Calculated properties

| crystal | symmetry | method | remark | largest atomic spin magnetic moment [μ_B] |
|---|---|---|---|---|
| vanadium chromium aluminum oxide (VCr$_{2}$AlO$_{6}$) | R3 | PBE+U | not the ground state | 3.033 |
| cesium lithium vanadium phosphide (Cs$_{2}$LiVP$_{2}$) | Ibam | DFT-PBE | - | 1.080 |
| V-Fe-Pd-Ni compound VFePd$_{3}$Ni$_{3}$ | P$\bar{4}$m2 | DFT-PBEsol | - | 3.109 |
| potassium bismuth vanadium oxide (KBiV$_{2}$O$_{6}$) | P4mm | DFT-r2SCAN | - | 1.000 |